C-doped AlN (P63mc, 2.78% of Al sites substituted, 1.3×10²¹ cm⁻³), periodic array of neutral dopants, at the undoped r2SCAN lattice, site symmetry m, no spin-orbit coupling by DFT-r2SCAN (remark: not checked against measurements) => calculated center energy of the second-lowest majority-spin in-gap band relative to E_v 2.65 eV, calculated second-lowest majority-spin in-gap impurity band bottom above the VBM 2.57 eV, calculated E_max of the second-lowest majority-spin gap-state band above the VB edge 2.70 eV, filling of the second-lowest spin-majority impurity band within the gap 100 %, share on C of the second-lowest majority-spin impurity band in the gap 49 %, 2nd-lowest majority-spin in-gap IB weight on C's neighbors 25 %